Simulation summary

compound	case	method	remark	base-10 logarithm of the ZPE-inclusive rate prefactor in s⁻¹ at 25 °C	intrinsic rate constant at 400 °C with the molecule in place at the bond (log10 of the value in s⁻¹)	log10 of the reaction rate per bond in s⁻¹ at 400 °C, in equilibrium with the gas at 1 bar	base-10 logarithm of the ZPE-inclusive rate prefactor in s⁻¹ at 400 °C	intrinsic rate constant at 900 °C with the molecule in place at the bond (log10 of the value in s⁻¹)	log10 of the reaction rate per bond in s⁻¹ at 900 °C, in equilibrium with the gas at 1 bar
hydrogenated amorphous silicon carbonitride (SiCN:H) with 39% H (modelled as Si36N22C28H54)	reaction Si-N + HBr → Si-Br + H-N of one molecule with one Si-N bond, at one 1.79 Å bond picked for a low product, with the attacked Si bonded to 4 N, and the leaving N to 3 Si at angles of 112° and 127° to the bond	transition-state theory on r²SCAN+rVV10	not checked against measurements; the glass is a bond-switching model; no tunnelling or back reaction	12.5	-17.8	-21.7	11.9	-5.3	-10.1
porous organosilicate glass (SiCOH) with a CH3:Si ratio of 2:3 (Si<sub>27</sub>C<sub>18</sub>O<sub>45</sub>H<sub>54</sub> model)	reaction Si-CH3 + HF → Si-F + CH4 of one molecule with one Si-CH3 bond, at one 1.84 Å bond picked for a low product, with the attacked Si bonded to 3 O and 1 C, and the leaving C to 3 H and 1 Si at angles of 109°, 111° and 113° to the bond	transition-state theory on r²SCAN+rVV10	not checked against measurements; the glass is a bond-switching model; no tunnelling or back reaction	13.7	0.9	-4.9	12.8	5.7	-0.5